crystal, space group, case, theory, heat of solution of As [eV], heat of solution of As at saturation [eV], change of volume by one atom of As [Å³], excess of the heat at saturation over that from the element [eV]
FeNiSi₂, "P2₁, No. 4", isolated As impurity, DFT (r2SCAN), 1.08, 1.21, 2.9, 0.13